Task: estimate the r²SCAN result for PtNi<sub>6</sub>Ge in No. 123.
Answer: net moment 0.42 μB/atom

Q: What does r²SCAN give for the Os<sub>2</sub>ZrSi<sub>2</sub>(010) surface in No. 61 (remark: on (010), nearest to Os)?
A: The barrier to splitting gaseous H2 in r2SCAN is 0.19 eV and the transition-state energy for splitting H2 in r2SCAN is 0.19 eV.

Q: What does r2SCAN+rVV10 give for a neutral Zn vacancy in Cs₄ZnSe₃ in P1̄?
A: The change of the net moment by a vacancy is 0.00 μB.

Task: estimate the r2SCAN+rVV10 result for Tl<sub>3</sub>Si<sub>26</sub> in No. 160.
Answer: mean surface energy of the equilibrium shape 0.72 J/m², share of the equilibrium shape on its main form of face 67 %, flatness of the equilibrium shape 4.06, elongation of the equilibrium shape 1 and formation energy of a 5 nm particle 0.214 eV per atom